Calculated properties

According to r2SCAN+D3(BJ), HfZr2PtSe8 (P1) has a formation energy of -1.2 eV/atom.